Simulation summary

Compound, Functional, Remark, ΔH_rxn(298 K) [eV]
the reaction Ru(MeCp)2(g) + 17 CH3CH2OH(g) → Ru(s) + 17 CH3CHO(g) + 12 CH4(g), CCSD(T) with measured sublimation enthalpies, -, 1.60
the reaction Rh(CH2CHCH2)3(g) + 3/2 CH3CH(CH3)OH(g) → Rh(s) + 3/2 CH3C(CH3)O(g) + 3 CH3CHCH2(g), ωB97M-V with measured sublimation enthalpies, this method missed its lab check, -1.63
reaction Mo(CH2CHCH2)Cp(CO)2(g) + 1/3 CH3OH(g) → Mo(s) + 8/3 CH2CCH2(g) + 1/3 HCHO(g) + 2 CO(g), ωB97M(2) with measured sublimation enthalpies, the same calculation in ωB97M-V missed its lab check, 5.16
reaction Ir(CH2CHCH2)3(g) + 3/2 H2(g) → Ir(s) + 3 CH3CHCH2(g), CCSD(T) with measured sublimation enthalpies, -, -1.79